DFT results

formula, symmetry, system, method, energy cost of O₂ loss [eV per molecule], mass loss as O₂ in the first decomposition step [%]
Li3NiMnO5, C2/m, species: O2, r2SCAN+U, 2.13, 3.7